BLYP run on Al₆P₃As₂Sb (space group Cm, No. 8), neutral aluminum vacancy (VAl) (site 1 of 6), 36-atom cell (remark: doubtful: the moment doesn't fit the electron count, so bands are partly filled on this k-mesh) finished: net spin moment of the cell = 0.891 μB, largest spin moment on one atom = 0.074 μB
r²SCAN run on α-trisilicon tetranitride, niobium replacing silicon (NbSi) (site 2 of 2), 1 in 24 finished: net spin moment of the cell = 1 μB
HSE06 run on In₄P₂AsSb (space group Pmm2, No. 25), germanium replacing phosphorus (GeP) (site 3 of 3), 1 in 8 (remark: doubtful) finished: net spin moment of the cell = 0.000 μB, largest spin moment on one atom = 0.000 μB
r2SCANh run on double perovskite MgLa₂ZrO₆, strontium replacing lanthanum (SrLa), 1 in 8 finished: net spin moment of the cell = 1 μB
LDA run on scheelite-type strontium molybdate(VI) (space group I4₁/a, No. 88), potassium replacing strontium (KSr), 1 in 8 (remark: doubtful) finished: net spin moment of the cell = 0.006 μB, largest spin moment on one atom = 0.000 μB
LDA run on Li4SrBi2 (space group R-3m), neutral Bi vacancy, 49-atom cell (remark: doubtful) finished: net spin moment of the cell = 0.002 μB, largest spin moment on one atom = 0.000 μB
r2SCAN+D3(BJ)-ATM run on VSbO5 (space group C2/c), neutral V vacancy, 28-atom cell finished: net spin moment of the cell = 3 μB, largest spin moment on one atom = 0.830 μB
optB88-vdW run on O1-NiO2 (space group P-3m1), Br substituting for O, 16.7% Br finished: net spin moment of the cell = 1 μB, largest spin moment on one atom = 0.236 μB
LDA run on ICl (space group Cmcm), Se substituting for I, 1 in 16 finished: net spin moment of the cell = 0.999 μB, largest spin moment on one atom = 0.436 μB
BEEF-vdW run on CaMg₅As₄ (space group P-3m1, No. 164), indium replacing magnesium (InMg) (site 1 of 3), 1 in 35 (remark: doubtful: the moment doesn't fit the electron count, so bands are partly filled on this k-mesh) finished: net spin moment of the cell = 0.502 μB, largest spin moment on one atom = 0.109 μB
PBEsol run on H₄CrO₂Cl₂ (space group C2/m, No. 12), fluorine replacing oxygen (FO), 1 in 6 (remark: not the ground state) finished: net spin moment of the cell = 13 μB
r²SCAN run on scrutinyite (plumbic oxide), aluminum replacing lead (AlPb), 1 in 8 finished: net spin moment of the cell = 1.074 μB, largest spin moment on one atom = 0.477 μB
r²SCAN run on chalcopyrite silver aluminum ditelluride, ruthenium replacing aluminum (RuAl), 1 in 10 finished: net spin moment of the cell = 1 μB, largest spin moment on one atom = 0.807 μB
r2SCAN+D3(BJ) run on Rh2O3(II)-type aluminum(III) oxide, mercury replacing aluminum (HgAl), 1 in 16 (remark: doubtful: the cell isn't fully relaxed) finished: net spin moment of the cell = 1 μB, largest spin moment on one atom = 0.233 μB
r2SCAN+D3(BJ) run on Ga7AlTe3Se5 (space group P3m1), Cl substituting for Se (site 4 of 5), 6.67% Cl (remark: doubtful) finished: net spin moment of the cell = 0.276 μB, largest spin moment on one atom = 0.024 μB
r2SCAN+rVV10 run on rhombohedral Ba₂BiTaO₆, chromium replacing bismuth (CrBi), 1 in 4 finished: net spin moment of the cell = 3 μB, largest spin moment on one atom = 2.670 μB
B3LYP run on MgMoF₅ (space group C2/c, No. 15), sodium replacing magnesium (NaMg), 1 in 4 (remark: not the ground state) finished: net spin moment of the cell = 11 μB, largest spin moment on one atom = 1.919 μB
r²SCAN run on Al₅AsSb₄ (space group I-4, No. 82), neutral hydrogen in an interstitial position (Hᵢ), 40-atom cell finished: net spin moment of the cell = 1 μB, largest spin moment on one atom = 0.092 μB
HISS run on Gd₂BiO₂ (space group I4/mmm, No. 139), cerium replacing gadolinium (CeGd), 25% Ce finished: net spin moment of the cell = 21.78 μB, largest spin moment on one atom = 6.859 μB
PBEsol run on ZrMnGe₂ (space group P4/nmm, No. 129), molybdenum replacing manganese (MoMn), 1 in 8 (remark: doubtful) finished: net spin moment of the cell = 14.01 μB
rVV10 run on GeBi₂Te₄ (space group R-3m, No. 166), palladium replacing germanium (PdGe), 1 in 4 (remark: doubtful: the moment doesn't fit the electron count, so bands are partly filled on this k-mesh) finished: net spin moment of the cell = 0.551 μB, largest spin moment on one atom = 0.166 μB
LDA run on In2AlP3 (space group P3m1), Cd substituting for In (site 3 of 4), 1 in 16 (remark: doubtful) finished: net spin moment of the cell = 0.002 μB, largest spin moment on one atom = 0.000 μB
r²SCAN run on KH₃Cu₂S₂O₁₀ (space group C2/m, No. 12), neutral native copper interstitial (Cuᵢ), 36-atom cell finished: net spin moment of the cell = 3 μB, largest spin moment on one atom = 0.621 μB
r²SCAN run on Cs₅Nb₂S₄Br₉ (space group Immm, No. 71), neutral native niobium interstitial (Nbᵢ), 40-atom cell finished: net spin moment of the cell = 1 μB, largest spin moment on one atom = 0.309 μB
PBEsol run on K2MnCl6 (space group Fm-3m), S substituting for Cl, 1 in 24 finished: net spin moment of the cell = 11 μB, largest spin moment on one atom = 2.667 μB
r²SCAN run on Sr₂AuBiO₆ (space group C2/m, No. 12), neutral gold vacancy (VAu), 50-atom cell finished: net spin moment of the cell = 3 μB, largest spin moment on one atom = 0.604 μB
PBEsol run on ScCrS₃ (space group R-3, No. 148), neutral scandium vacancy (VSc), 30-atom cell finished: net spin moment of the cell = 15 μB, largest spin moment on one atom = 2.657 μB
optB86b-vdW run on MgAl₂GeN₄ (space group I-42m, No. 121), neutral aluminum vacancy (VAl), 40-atom cell finished: net spin moment of the cell = 3 μB, largest spin moment on one atom = 0.418 μB
LDA run on Na₅Co₂S₄Br (space group Imm2, No. 44), tellurium replacing sulfur (TeS), 1 in 12 finished: net spin moment of the cell = 0.000 μB, largest spin moment on one atom = 1.772 μB
PBEsol run on Pt9Pd2Au (space group P4/mmm), Ni substituting for Pt (site 3 of 4), 1 in 36 (remark: doubtful) finished: net spin moment of the cell = 2.073 μB
SOGGA run on Ca4ZnSn2 (space group R-3m), As substituting for Sn, 1 in 8 (remark: doubtful) finished: net spin moment of the cell = 0.247 μB, largest spin moment on one atom = 0.005 μB
r²SCAN run on Li7AuN2 (space group Cmmm), neutral Li vacancy (12-fold site), 40-atom cell finished: net spin moment of the cell = 1 μB, largest spin moment on one atom = 0.424 μB